formula; space group; theory; surface formation energy [J m-2]
Ca8Ta11NbO38 (100) surface; P2; r2SCAN meta-GGA; 1.02